Crystal  Case  Functional  Remark  Energy relative to its polar form at -2 V/nm [meV per 10-atom cell]  Energy relative to its polar form at -1 V/nm [meV per 10-atom cell]  Energy relative to its polar form at -0.4 V/nm [meV per 10-atom cell]  Energy relative to its polar form at 0 V/nm [meV per 10-atom cell]  Energy relative to its polar form at 0.4 V/nm [meV per 10-atom cell]  Energy relative to its polar form at 1 V/nm [meV per 10-atom cell]
CuInP2S6-type monolayer of CuBiP2Se6 at the transition state of uniform reversal with its dipole opposite to the polar form's  dipole aligned upward, vertical external field D/ε0, field positive when up, atoms frozen  LDA  not checked against measurements  17.19  26.85  32.69  36.61  40.54  46.46